First-principles data

Within CHGNet 0.3.0 (machine-learned potential), L12 TiPd3 (Pm-3m) (+1.5% uniaxial strain along [111]) is found to have a lowest zone-center optical phonon frequency (negative if imaginary) of 72.05 cm^-1. Within PBEsol, Cd5SSe2Te2 (R3m) (remark: without LO-TO splitting) is found to have a highest-frequency Γ mode without LO–TO splitting of 203 cm^-1. Within r2SCAN, Nb2MoRu (Fm-3m) is found to have a C44 of 84.55 GPa, a VRH Poisson's ratio of 0.302, an isotropic aggregate VP of 6.298 km s⁻¹, an aggregate shear-wave velocity VS of 3.356 km s⁻¹ and a Debye temperature from elastic constants of 441.2 K. Within LDA, In3AlN2As2 (C2) is found to have an average DOS within approximately ±0.2 eV of the Fermi level of 0.039 states/eV per atom.